DFT results

## FeSi-type ruthenium monosilicide, interstitial Ti, with the pure elements as reservoirs
hybrid DFT (HSE06) results
remark: an unsure finite-size correction; a lower state may be missing; the guest may have taken a host atom's site; a hybrid suits this metal reservoir poorly; not checked against measurements
formation energy for E_F in the middle of the band gap: 5.01 eV
most stable charge state with the Fermi level at midgap: 2 e
formation energy at the VBM for charge state +2: 4.26 eV

## diamond-cubic germanium (space group Fd-3m, No. 227), interstitial Mg, charge +2, no free-carrier scattering
HSE06 (partly with r²SCAN force constants) + T-matrix and Boltzmann transport results
remark: the same calculation in r2SCAN missed its lab check on dopants that give free carriers
κ_lat(300 K) at a defect concentration of 1×10¹⁷ cm⁻³: 66.5 W m⁻¹ K⁻¹
phonon heat conductivity for 1 × 10¹⁸ defects per cubic centimetre at 300 K: 66.2 W m⁻¹ K⁻¹
lattice thermal conductivity (LTC) with 1 × 10^19 defects/cm^3 at T = 300 K: 64.2 W m⁻¹ K⁻¹
κ_latt(300 K) at a defect concentration of 1×10²⁰ cm⁻³: 53.2 W m⁻¹ K⁻¹
phonon heat conductivity for 1 × 10²¹ defects per cubic centimeter at 300 K: 33.6 W m⁻¹ K⁻¹

## Co native oxide surface model: wurtzite CoO(0001), 5.7 OH/nm², all bridging, reaction O-H* + Hf(NMe2)4 → O-Hf(NMe2)3* + HNMe2 (Hf(NMe2)4 = tetrakis(dimethylamido)hafnium) at a full inhibitor layer of aniline (bound by aniline + OH* → C6H6N* + H2O; 3.6 per nm²), 1.40 nm² cell
rev-vdW-DF2//r²SCAN+rVV10 results
remark: not checked against measurements; this method nearly closes the oxide's gap
saddle-point energy relative to the isolated reactants: 0.43 eV
activation barrier relative to the adsorbed state: 1.08 eV

## amorphous Ga2O3, O atom (bonded to 3 Ga; 2.59 Å from the defect) at an O vacancy (charge +2; the missing O was bonded to 3 Ga; nearest metals Ga at 2.3 Å, Ga at 2.4 Å, Ga at 2.7 Å, Ga at 3.0 Å and Ga at 3.3 Å)
DFT (r2SCAN) results
remark: such values missed their lab check; a learned potential made the glass
electric quadrupole coupling constant C_Q of the O-17 nucleus: 5.24 MHz
EFG asymmetry parameter η: 0.52

## gas-phase reaction AlH2(MeCp) → AlH + cyclo[C(CH3)CHCH2CHCH]
r²SCAN+rVV10//PBE0-D3(BJ) results
remark: the same calculation in ωB97M-V missed its lab check on main-group barriers; the saddle lies below the separated products; a bond opens before this saddle, over an unknown barrier
enthalpy of activation at 298 K for a single step: 195.6 kJ/mol

## a-In-Ga-O (cation ratio In:Ga = 1:1), O atom (bonded to 3 In and 1 Ga; 3.06 Å from the defect) at an O vacancy (charge +2; the missing O was bonded to 1 In and 3 Ga; nearest metals In at 2.0 Å, Ga at 2.3 Å, Ga at 2.5 Å, Ga at 2.6 Å and Ga at 2.9 Å)
DFT (r2SCAN) results
remark: not checked against measurements; a learned potential made the glass; without the cell's charged background, about 0.2 eV higher per unit of positive charge; with the core hole its sign may differ
initial-state O 1s core-level binding energy shift relative to the O average in the defect-free film: 0.61 eV
initial-state ΔBE(O 1s) vs. the same atom without the defect: -0.14 eV

## fcc Rh(111)/TiN(111)/fcc Rh(111) junction with 7 atomic layers of Ti-terminated rock-salt TiN, listed from the bottom up, matched at 9:7:9 surface cells, strained by up to 1.2%, each crystal's close-packed rows turned from the last one's by 19° then 19°, the two leads twinned
r²SCAN + Landauer transport results
remark: this method missed its lab check on sharp joins of pure metals; an idealized interface
areal resistance: 1.59 fΩ m²
average reflection probability R: 77.8 %
G/A (Landauer): 0.4878 ×10¹⁵ S/m²

## 3C-SiC (space group F-43m), Te on C's site, charge +1, 1 unpaired electron, no free-carrier scattering, 1e20 defects/cm³
HSE06 (partly with r²SCAN force constants) + T-matrix and Boltzmann transport results
remark: the same calculation in r2SCAN missed its lab check on dopants that give free carriers; the defect's scattering is probably a little low; leaves out scattering by the defect's spin or reorientation; may not be converged in the phonon mesh
300 K lattice thermal conductivity with phonon MFPs boundary-limited to 20 nm: 29.5 W m⁻¹ K⁻¹
300 K lattice thermal conductivity with phonon MFPs boundary-limited to 100 nm: 62.3 W m⁻¹ K⁻¹
300 K lattice thermal conductivity with phonon MFPs boundary-limited to 1000 nm: 95.8 W m⁻¹ K⁻¹